Computed values

| formula | space group | theory | remark | result |
|---|---|---|---|---|
| BiOBr (001) [P4/nmm] grown on Si (100) [Fd-3m], fit 2 | - | r²SCAN+rVV10 with HSE06 band edges | - | VBM of BiOBr relative to Si -2.72 eV; CBM of BiOBr relative to Si -1.04 eV |
| MoSe2 on WSeS | - | HSE06 with r²SCAN's spin-orbit shift | - | calculated energy gap of WSeS 1.90 eV; calculated energy gap of MoSe2 1.79 eV |
| Li3PO4 (100) [Pnma]/Ca4Bi2O (001) [I4/mmm] interface | - | r²SCAN+rVV10 | - | work of separation 0.833 J m⁻²; shortest interfacial contact distance 2.41 Å; dipole potential step across the interface -1.28 eV |
| LaZn (100) [Pm-3m]/BaTiO3 (100) [Amm2] interface | - | r²SCAN+rVV10 | - | shortest interfacial contact distance 2.49 Å; dipole potential step across the interface -0.995 eV |
| 4H-SiC covered by amorphous Sr0.8Hf0.2O1.2 | - | r2SCAN meta-GGA | a learned potential made the glass | dielectric film density 5.13 g/cm3; ion-clamped dielectric constant of the insulator 3.30 |
| GaN/Ga0.875In0.125N grown on GaN(10−10) | - | HSE06 + spin-orbit coupling | this method failed a lab check: barrier for holes | VBM of GaN relative to Ga0.875In0.125N -0.146 eV |
| GaAs/In0.25Al0.0625Ga0.6875As0.5P0.5 grown on GaAs(001) | - | HSE06 + spin-orbit coupling | - | CBM of In0.25Al0.0625Ga0.6875As0.5P0.5 relative to GaAs 0.107 eV; VBM of GaAs relative to In0.25Al0.0625Ga0.6875As0.5P0.5 0.218 eV; calculated energy gap of GaAs 1.30 eV; calculated energy gap of In0.25Al0.0625Ga0.6875As0.5P0.5 1.63 eV |
| P63/mmc BaAgSb(10-10) on Pm-3m Mg3NF3(100) | - | r²SCAN+rVV10 with HSE06 band edges | - | VBM of BaAgSb relative to Mg3NF3 3.25 eV; CBM of BaAgSb relative to Mg3NF3 -1.88 eV |
| CaCl2 (010) [Pnnm] grown on Cu2O (110) [Pn-3m] | - | r²SCAN+rVV10 with HSE06 band edges | - | VBM of CaCl2 relative to Cu2O -2.12 eV; CBM of CaCl2 relative to Cu2O 2.97 eV |
| Pnma Ca2Ge(100) on Fm-3m MgO(100) | - | r²SCAN+rVV10 with HSE06 band edges | - | VBM of Ca2Ge relative to MgO 4.43 eV; CBM of Ca2Ge relative to MgO -1.57 eV |
| Yb (100) [Fm-3m] contact on BaO (100) [Fm-3m] | - | r²SCAN+rVV10 with HSE06 band edges | this method failed a lab check: a barrier's change between two metals on one substrate | n-type Schottky barrier 0.0308 eV; p-type Schottky barrier 3.20 eV |
| P42/mnm GeO2(110) on P-4m2 CdZnTe2(100) [zincblende (110)] | - | r²SCAN+rVV10 | - | work of separation 0.853 J m⁻²; shortest interfacial contact distance 2.24 Å; dipole potential step across the interface 1.12 eV |
| Nb2AlC (10-10) [P6_3/mmc] contact on YNiBi (110) [F-43m] | - | r²SCAN+rVV10 with HSE06 band edges | this method failed a lab check: a barrier's change between two metals on one substrate | n-type Schottky barrier 0.238 eV; p-type Schottky barrier -0.0190 eV |
| AlP (110) [F-43m]/WSe2 (0001) [P6_3/mmc] interface | - | r²SCAN+rVV10 | - | work of separation 0.241 J m⁻²; shortest interfacial contact distance 3.43 Å; dipole potential step across the interface 0.0583 eV |
| Bi on a BAs (001) substrate | - | r²SCAN with HSE06 band edges | this method failed a lab check: a barrier's change between two contacts on one III–V crystal; this method failed a lab check: a barrier's change between two nitrides or other such compounds on Si or Ge | n-type Schottky barrier 1.31 eV; p-type Schottky barrier 0.453 eV |
| P212121 BaGeO3(001) on P42/mnm MgF2(110), fit 2 | - | r²SCAN+rVV10 with HSE06 band edges | - | VBM of BaGeO3 relative to MgF2 3.03 eV; CBM of BaGeO3 relative to MgF2 -1.10 eV |
| P21/m NbSe3(001) on Pnnm FeSe2(010) | - | r²SCAN+rVV10 | - | shortest interfacial contact distance 2.52 Å |
| ScNiSb (100) [F-43m]/GaSb (100) [F-43m] interface, fit 2 | - | r²SCAN+rVV10 | - | work of separation 2.17 J m⁻²; shortest interfacial contact distance 2.54 Å; dipole potential step across the interface -0.553 eV |
| chalcopyrite ZnGeAs2 | I-42d | r2SCAN meta-GGA | - | bulk elastic modulus 70 GPa |
| K2PtS2 (001) [Immm] grown on SrO (100) [Fm-3m] | - | r²SCAN+rVV10 with HSE06 band edges | - | VBM of K2PtS2 relative to SrO 0.574 eV; CBM of K2PtS2 relative to SrO -1.80 eV |
| HfSiO4 (101) [I4_1/amd] grown on ZnSe (110) [F-43m] | - | r²SCAN+rVV10 with HSE06 band edges | - | VBM of HfSiO4 relative to ZnSe -2.52 eV; CBM of HfSiO4 relative to ZnSe 2.43 eV |
| Pmc21 AlGaN2(100) [wurtzite (11-20)] on Pnma NaMgF3(010) | - | r²SCAN+rVV10 | - | work of separation 1.96 J m⁻²; shortest interfacial contact distance 1.85 Å; dipole potential step across the interface 1.32 eV |
| Ru on an InAlAs2 (110) substrate | - | r2SCAN meta-GGA | - | interface energy per unit area 1.06 J m⁻² |
| BaMg2P2 (0001) [P-3m1] grown on Ag2BaSnSe4 (100) [I222] | - | r²SCAN+rVV10 with HSE06 band edges | - | VBM of BaMg2P2 relative to Ag2BaSnSe4 -0.255 eV; CBM of BaMg2P2 relative to Ag2BaSnSe4 0.629 eV |